With GGA-PBEsol, we obtain for Zn<sub>6</sub>PAs<sub>3</sub> (R-3m, No. 166) (remark: doubtful) a density of states within about 0.2 eV of the Fermi level of 0.192 states/eV per atom.
Calculations on Au<sub>3</sub>Cu<sub>3</sub>Sn<sub>2</sub> (Amm2, No. 38) ([100] axis strained uniaxially by +1.5%) with DFT-LDA yield a density of states within about 0.2 eV of the Fermi level of 0.265 states/eV per atom.
With PET-OMat-S (machine-learned potential), we obtain for Ga5In3N8 (P3m1) a bulk modulus of 142 GPa.
Calculations on SrCdF<sub>4</sub> (P4/mmm, No. 123) with GW (G0W0 from PBE) yield a calculated smallest direct gap of 7.171 eV.
With GGA-PBEsol, we obtain for PtPd<sub>2</sub>NiSi<sub>4</sub> (Pm, No. 6) a lattice constant a of 5.455 Å, a lattice constant b of 3.471 Å, a lattice constant c of 5.907 Å, a density of 8.594 g/cm³, a mean distance to the nearest neighbour of 2.373 Å and a β of the conventional cell of 90.25 °.
With DFT-LDA, we obtain for Ba<sub>2</sub>Bi<sub>2</sub>Te<sub>5</sub> (P-3m1, No. 164) a volume of 36.4 Å³/atom.
With HSE, we obtain for a two-dimensional (2D) nanosheet of GeSe (germanium monoselenide) a calculated smallest direct gap of 1.256 eV.
With GGA-PBEsol, we obtain for BiAlO3 (R3m) a volume of 11.1 Å³/atom.